compound & space group & case & method & E$_{vac}$ − E$_{VBM}$ [eV] \\
\hline
FrCuO & Cmcm & (100) surface, 6.1 Å film & MS0 & 1.97 \\